Simulation summary

Compound & Space group & Method & Result \\
\hline
orthorhombic InAg3Y2 & Fmmm, no. 69 & DFT (r2SCAN) & average Y Bader charge 1.63 e; average Ag Bader charge -0.88 e; average In Bader charge -0.63 e \\
monoclinic C4H3BrClN3 & P21/c, no. 14 & r²SCAN+rVV10 & average C Bader charge 0.77 e; average H Bader charge 0.37 e; average N Bader charge -1.30 e; average Br Bader charge -0.03 e; average Cl Bader charge -0.24 e \\
tetragonal Ag2BaO4 & I41/a, no. 88 & DFT (r2SCAN) & average Ag Bader charge 1.15 e; average Ba Bader charge 1.63 e; average O Bader charge -0.98 e \\
tetragonal Zn2Pt5Mn & I4/mmm, no. 139 & DFT (r2SCAN) & average Mn Bader charge 1.13 e; average Pt Bader charge -0.49 e; average Zn Bader charge 0.66 e \\
trigonal AlLiCs2H6 & P-3m1, no. 164 & DFT (r2SCAN) & average Cs Bader charge 0.80 e; average Li Bader charge 0.87 e; average Al Bader charge 2.33 e; average H Bader charge -0.80 e \\
Ca2Au3In6 & P-62m & DFT (r2SCAN) & average Ca Bader charge 1.48 e; average Au Bader charge -1.27 e; average In Bader charge 0.14 e \\
hexagonal Sn3Ti2Hf3 & P63/mcm, no. 193 & DFT (r2SCAN) & average Hf Bader charge 1.02 e; average Ti Bader charge 0.99 e; average Sn Bader charge -1.68 e \\
cubic Al2Fe6Y3 & Im-3m, no. 229 & DFT (r2SCAN) & average Y Bader charge 1.40 e; average Fe Bader charge -0.76 e; average Al Bader charge 0.31 e \\
orthorhombic AlScN2 & Pmc21, no. 26 & DFT (r2SCAN) & average Sc Bader charge 1.89 e; average Al Bader charge 2.48 e; average N Bader charge -2.18 e \\
VMo2Al & Ama2 & DFT (r2SCAN) & average V Bader charge 0.64 e; average Mo Bader charge -0.71 e; average Al Bader charge 0.79 e \\
cubic NiBaAs & P213, no. 198 & DFT (r2SCAN) & average Ba Bader charge 1.22 e; average Ni Bader charge -0.24 e; average As Bader charge -0.99 e \\
cubic PdRhZrMg & F-43m, no. 216 & DFT (r2SCAN) & average Mg Bader charge 1.57 e; average Zr Bader charge 1.67 e; average Rh Bader charge -1.76 e; average Pd Bader charge -1.48 e \\
rhombohedral GaZnPS & R3m, no. 160 & DFT (r2SCAN) & average Zn Bader charge 0.88 e; average Ga Bader charge 1.00 e; average P Bader charge -0.91 e; average S Bader charge -0.97 e \\
TiCoZnAl & F-43m & DFT (r2SCAN) & average Ti Bader charge 1.26 e; average Co Bader charge -1.73 e; average Zn Bader charge -0.93 e; average Al Bader charge 1.39 e \\
monoclinic GaPd2Mg8 & Cm, no. 8 & DFT (r2SCAN) & average Mg Bader charge 1.42 e; average Pd Bader charge -4.01 e; average Ga Bader charge -3.31 e \\
trigonal Cd2PbCs3Br9 & P-3m1, no. 164 & r²SCAN+rVV10 & average Cs Bader charge 0.87 e; average Pb Bader charge 1.20 e; average Cd Bader charge 1.09 e; average Br Bader charge -0.67 e \\
ScNb2Ga2 & P4/mbm & DFT (r2SCAN) & average Sc Bader charge 1.42 e; average Nb Bader charge 0.45 e; average Ga Bader charge -1.15 e \\
orthorhombic HfNaCsS3 & Cmcm, no. 63 & r²SCAN+rVV10 & average Cs Bader charge 0.82 e; average Na Bader charge 0.86 e; average Hf Bader charge 2.18 e; average S Bader charge -1.28 e \\
tetragonal SnRb2IBr5 & I4mm, no. 107 & r²SCAN+rVV10 & average Rb Bader charge 0.87 e; average Sn Bader charge 1.72 e; average I Bader charge -0.48 e; average Br Bader charge -0.60 e \\
monoclinic Y5Te2 & C2/c, no. 15 & r²SCAN+rVV10 & average Y Bader charge 0.75 e; average Te Bader charge -1.87 e \\
tetragonal CuNi5Ti2 & I4/mmm, no. 139 & DFT (r2SCAN) & average Ti Bader charge 1.46 e; average Ni Bader charge -0.51 e; average Cu Bader charge -0.34 e \\
tetragonal Au2Sr2Ba & P4/mbm, no. 127 & DFT (r2SCAN) & average Ba Bader charge 0.60 e; average Sr Bader charge 1.27 e; average Au Bader charge -1.57 e \\
orthorhombic Sn2Al3Y3 & Cmcm, no. 63 & DFT (r2SCAN) & average Y Bader charge 1.46 e; average Al Bader charge -0.25 e; average Sn Bader charge -1.81 e \\
orthorhombic CrBeKS3 & Cmcm, no. 63 & DFT (r2SCAN) & average K Bader charge 0.84 e; average Be Bader charge 1.68 e; average Cr Bader charge 1.43 e; average S Bader charge -1.31 e \\